rev-vdW-DF2 gives Al(CH3CH(CH2)CH3)(acac) adsorbed on Al-terminated NiAl(100) (acac: acetylacetonate) (remark: this method missed its lab check) a formation energy ΔE_f with respect to solid aluminum and gaseous CH₄, H₂O and H₂ of 2.94 eV. r²SCAN+rVV10//rev-vdW-DF2 predicts that SiH2CH3 adsorbed on Si-terminated IrSi(011) (axes b < a < c) precovered with 4.4 PF3 per nm² (1.57 nm² cell) (remark: the same calculation in rev-vdW-DF2 missed its lab check on clean surfaces) has a formation energy relative to CH₄(g), SiH₄(g) and H₂(g) of -0.64 eV and an adsorption energy difference from the bare surface (positive if weaker) of 0.95 eV. HSE06 (relaxed in HSE06) predicts that an O vacancy holding one H in amorphous In-W oxide (In:W = 14:1) (mean over sites, Fermi level at the conduction band minimum, against ½O2 and ½H2) (remark: a learned potential made the glass; not checked against measurements; single trapped electrons weren't searched, and may be lower in hybrids; some of its traps are shallow in r2SCAN, and may ionise in a larger cell; at some sites another trap is over 1 eV lower) has an energy required to form the defect in charge state -1 of 4.93 eV. optB88-vdW//rev-vdW-DF2 predicts that CHOH on Mo(321) with 9.0 preadsorbed CO per nm² (1.11 nm² cell) (remark: the same calculation in rev-vdW-DF2 missed its lab check on clean surfaces; the layer rearranges into a higher form than its reference, and a lower one may exist; the layer has a lower arrangement that the search missed; the search may have missed a lower arrangement of the layer) has a formation energy relative to CH₄(g), H₂O(g) and H₂(g) of 1.25 eV and an adsorption energy difference from the bare surface (positive if weaker) of 0.32 eV. r²SCAN+rVV10//rev-vdW-DF2 predicts that Ir(100) with adsorbed cyclo-CCCH₂CH₂CH(O)CCH₂CH (remark: the same calculation in rev-vdW-DF2 missed its lab check) has a formation energy relative to H₂O(g), CH₄(g) and H₂(g) of 7.12 eV. optB88-vdW//rev-vdW-DF2 gives HCOO on the (0001) face of ruthenium precovered by N,N′-dimethylacetamidinate at 3.1 per nm² (1.59 nm² cell, Me-amd: N,N'-dimethylacetamidinate) (remark: the same calculation in rev-vdW-DF2 missed its lab check on clean surfaces) a formation energy relative to H₂O(g), CH₄(g) and H₂(g) of 0.90 eV. r²SCAN+rVV10//rev-vdW-DF2 predicts that CH₃CH₂CCHCHCHCH adsorbed on the Co/Si-terminated CoSi₂(110) surface (remark: the same calculation in rev-vdW-DF2 missed its lab check) has a formation energy relative to CH₄(g) and H₂(g) of 6.59 eV. HISS gives oxygen vacancy near the a-La₂O₃/a-HfO₂ interface (3.2 Å into the amorphous HfO2 from interface 2, at a site bonded to 3 Hf, Fermi level at the VBM of amorphous La2O3, against O2 molecules) (remark: one site in one model; not checked against measurements) a formation energy of the +1 charge state of 2.63 eV, a formation energy of the 0 charge state of 6.59 eV, a formation energy of the -1 charge state of 11.17 eV and a formation energy of the -2 charge state of 16.08 eV. r²SCAN+rVV10 gives an O vacancy near the interface of amorphous Al2O3 on monolayer WSe2 (5.5 Å into the amorphous Al2O3 from interface 2, at a site bonded to 3 Al, Fermi level at the VBM of monolayer WSe2, against O2 molecules) (remark: one site in one model; includes a wider rearrangement of the stack; an unsure charge correction; a lower structure may be missing; not checked against measurements) a formation energy of the +2 charge state of 4.00 eV. r²SCAN gives interstitial Cl in amorphous InGaZnO4 (at a site where it rests at charge -1 as a chloride ion, with Cl bonded to Zn at 2.42 Å, Zn at 2.45 Å, Fermi level at the conduction band minimum, against ½Cl2) (remark: a learned potential made the glass; not checked against measurements; one site in one model; includes a lasting rearrangement of the glass) an energy required to form the defect in charge state -1 of -0.92 eV. HSE06 (relaxed in HSE06) predicts that one added water molecule (whole or as two hydroxyls) in amorphous Ga-Zn oxide (Ga:Zn = 5:1) (at a site beside a void where it rests at charge 0 as a whole molecule, with O bonded to Ga at 1.96 Å, Fermi level at the conduction band minimum, against water vapour) (remark: a learned potential made the glass; not checked against measurements, and a related check on crystals missed; without dispersion; one site in one model) has an energy required to form the defect in charge state 0 of -1.10 eV. HSE06 gives a Si vacancy near the interface of SiO2 on 4H-SiC(1-100) (2.1 Å into the 4H-SiC from interface 2, at a site bonded to 4 C, Fermi level at the VBM of 4H-SiC, against Si) (remark: one site in one model; the defect moves or rebonds away from this site; includes a wider rearrangement of the stack; not checked against measurements) a formation energy of the +2 charge state of 2.55 eV, a formation energy of the +1 charge state of 3.71 eV and a formation energy of the 0 charge state of 6.19 eV. r²SCAN+rVV10//rev-vdW-DF2 gives Hf(cyclo[C(CH2)CHCHCHCH])(MeCp) adsorbed on Hf/N-terminated HfN(100) (remark: the same calculation in rev-vdW-DF2 missed its lab check; an adsorbate's ring lies on the surface, and has nearly left its metal) a formation energy referenced to solid Hf and gas-phase CH₄ and H₂ of 10.39 eV. HSE06 predicts that nitrogen on the oxygen site near the interface of a-HfO₂ on a-InGa₃Zn₂O₈ (5.5 Å into the amorphous HfO2 from interface 1, at a site bonded to 4 Hf, Fermi level at the VBM of amorphous InGa3Zn2O8, against N2 molecules and O2 molecules) (remark: one site in one model; includes a wider rearrangement of the stack; not converged with the cell's size; not checked against measurements) has a formation energy of the +5 charge state of -7.17 eV and a formation energy of the +4 charge state of -5.12 eV. RPBE//rev-vdW-DF2 predicts that CH₃N adsorbate on Al/Cu-terminated η2-CuAl(001) slab (axes b < c < a) (remark: the same calculation in rev-vdW-DF2 missed its lab check) has a formation energy relative to CH₄(g), NH₃(g) and H₂(g) of 1.22 eV. optB88-vdW//rev-vdW-DF2 predicts that SiH₂Cl adsorbed at 4.0 N(CH₃)₂ nm⁻² precoverage on the Si-terminated tetragonal WSi₂(112) surface (1.24 nm² cell) (remark: the same calculation in rev-vdW-DF2 missed its lab check on clean surfaces) has a formation energy relative to SiH₄(g), HCl(g) and H₂(g) of -1.34 eV and an adsorption energy difference from the bare surface (positive if weaker) of 0.42 eV. r²SCAN+rVV10//rev-vdW-DF2 gives CH3NH adsorbed on Al-terminated Ni2Al3(10-11) (remark: the same calculation in rev-vdW-DF2 missed its lab check) a formation energy relative to CH₄(g), NH₃(g) and H₂(g) of -0.67 eV. r²SCAN predicts that an O interstitial near where HfO₂ meets the (0001) face of GaN (0.3 Å into the GaN from interface 1, the Ga face, (0001), of GaN against HfO2, bonded to 1 Ga + 1 N at charge 0, bonded to 1 Ga + 2 Hf at charge -2, Fermi level at the VBM of GaN, against O2 molecules) (remark: one site in one model; the defect moves or rebonds away from this site; its depth differs with its charge; not checked against measurements) has a formation energy of the -1 charge state of 1.40 eV and a formation energy of the -2 charge state of 1.50 eV. optB88-vdW//rev-vdW-DF2 gives cyclo[CCHCHCHCH] adsorbed on Si-terminated NiSi2(111) precovered with 5.2 CH3 per nm² (1.15 nm² cell) (remark: the same calculation in rev-vdW-DF2 missed its lab check on clean surfaces) a formation energy relative to CH₄(g) and H₂(g) of 6.06 eV and an adsorption energy difference from the bare surface (positive if weaker) of 0.54 eV. r²SCAN+rVV10//rev-vdW-DF2 predicts that CHCCHC on the (100) surface of rhodium (remark: the same calculation in rev-vdW-DF2 missed its lab check) has a formation energy relative to CH₄(g) and H₂(g) of 4.13 eV. HISS predicts that zinc on the hafnium site near the interface of a-HfO₂ on a-In₃GaZn₂O₈ (2.5 Å into the amorphous HfO2 from interface 2, at a site bonded to 7 O, Fermi level at the VBM of amorphous In3GaZn2O8, against hcp Zn and hcp Hf) (remark: one site in one model; includes a wider rearrangement of the stack; a hybrid's energy for a metal is a doubtful reference; not checked against measurements) has a formation energy of the 0 charge state of 9.79 eV. optB88-vdW//rev-vdW-DF2 gives CH₃CH adsorbed on Al/Cu-terminated θ-CuAl₂(101) (remark: the same calculation in rev-vdW-DF2 missed its lab check) a formation energy relative to CH₄(g) and H₂(g) of 1.72 eV. HISS predicts that interstitial H near the SiO₂/Si₀.₇₅Ge₀.₂₅(110) interface, with the Si₀.₇₅Ge₀.₂₅ strained to Si (9.4 Å into the Si0.75Ge0.25 from interface 2, bonded to 1 Ge + 1 Si at charge +1, bonded to 1 Si at charge -1, Fermi level at the VBM of Si0.75Ge0.25, against H2 molecules) (remark: one site in one model; its depth differs with its charge; not checked against measurements) has a formation energy of the -1 charge state of 2.49 eV. r²SCAN+rVV10//rev-vdW-DF2 predicts that SiH₃SiH₂SiH₂ on CoSi(100), Co/Si-terminated, precovered with EtCp at 1.9 nm⁻² (1.56 nm² cell) (remark: the same calculation in rev-vdW-DF2 missed its lab check on clean surfaces; the slab's lower magnetic state isn't used) has a formation energy relative to SiH₄(g) and H₂(g) of -3.57 eV. rev-vdW-DF2 predicts that Mo(PF₃)₃ adsorbed on the (110) facet of tetragonal-phase MoSi₂ terminated by molybdenum and silicon (remark: this method missed its lab check; a ligand is bound by another atom than usual) has a formation energy ΔE_f with respect to solid molybdenum and gaseous HF, PH₃ and H₂ of -7.48 eV. RPBE//rev-vdW-DF2 predicts that CH₂CHCH₂ on Si-terminated PtSi(011) (cell axes b < a < c) pre-covered with 12.7 Pt/nm² (1.58 nm² cell) (remark: the same calculation in rev-vdW-DF2 missed its lab check on clean surfaces; the surface itself rearranges; the layer rearranges into a lower form than its reference; the layer has a lower arrangement that the search missed; the layer is metastable) has a formation energy relative to CH₄(g) and H₂(g) of 3.07 eV. rev-vdW-DF2 predicts that Pt(cyclo[CH2CH2CHCHCH2CHCHCH])(CH3)2 adsorbed on Pt(111) (remark: this method missed its lab check; an adsorbate's ring lies on the surface, and has nearly left its metal) has a formation energy referenced to solid Pt and gas-phase CH₄ and H₂ of 7.81 eV. rev-vdW-DF2 gives Co(NO)* on Al/Co-terminated CoAl(110) precovered with 11.0 O*/nm² (0.91 nm² cell) (remark: this method missed its lab check on clean surfaces) a formation energy ΔE_f with respect to solid cobalt and gaseous NH₃, H₂O and H₂ of 2.65 eV. HISS gives O interstitial near the amorphous SiO₂/amorphous InGaZnO₄ interface (5.7 Å into the amorphous InGaZnO4 from interface 1, bonded to 1 In + 1 O + 1 Zn at charge +2, bonded to 2 Ga + 1 In + 1 Zn at charge -2, Fermi level at the VBM of amorphous InGaZnO4, against O2 molecules) (remark: one site in one model; the defect moves or rebonds away from this site; not checked against measurements) a formation energy of the 0 charge state of 1.27 eV and a formation energy of the -1 charge state of 4.34 eV. DD-PBE0 gives O interstitial in amorphous Ga-Zn-O (Ga:Zn = 1:1) (at a site where it rests at charge 0 as a peroxide ion, with O bonded to Zn at 1.96 Å, Zn at 2.07 Å, and O bonded to Zn at 2.03 Å, Zn at 2.16 Å, Zn at 2.19 Å, Zn at 2.42 Å, Fermi level at the conduction band minimum, against ½O2) (remark: a learned potential made the glass; not checked against measurements, and a related check on crystals missed; one site in one model; may include the glass's own relaxation) an energy required to form the defect in charge state 0 of 0.83 eV and an energy required to form the defect in charge state -2 of -3.33 eV. HSE06 predicts that interstitial H near the interface of SiO2 on Si(001) (2.7 Å into the amorphous SiO2 from interface 1, bonded to 1 O at charge +1, bonded to 1 Si at charge -1, Fermi level at the VBM of Si, against H2 molecules) (remark: one site in one model; its depth differs with its charge; not checked against measurements) has a formation energy of the +1 charge state of 0.97 eV. r²SCAN+rVV10//rev-vdW-DF2 gives CH3CCHCCH2 adsorbed on Al-terminated RuAl(100) precovered with 7.4 Al per nm² (1.07 nm² cell) (remark: the same calculation in rev-vdW-DF2 missed its lab check on clean surfaces) a formation energy relative to CH₄(g) and H₂(g) of 5.44 eV and an adsorption energy difference from the bare surface (positive if weaker) of -0.53 eV.